Calculated properties

- Na4Cu3FeO8 (sodium copper iron oxide) (space group No. 166): r²SCAN+U (remark: without scattering by spins) κ_L along a at 300 K (BTE, r2SCAN+U) 17.44 W m-1 K-1, lattice thermal conductivity along the b axis at 300 K (BTE, r2SCAN+U) 17.44 W m-1 K-1, c-axis lattice thermal conductivity at 300 K from the Boltzmann transport equation with r2SCAN+U 9.58 W m-1 K-1, phonon thermal conductivity κ_ph in the direction where it is highest, from the Boltzmann equation with r2SCAN+U at 300 K 17.44 W m-1 K-1, r2SCAN+U BTE mean phonon thermal conductivity at 300 K neglecting phonon-isotope scattering 14.95 W m-1 K-1
- Ga4GeSb2Te (space group No. 121): r2SCAN meta-GGA max. principal κ_L (300 K, BTE, r2SCAN) 13.40 W m-1 K-1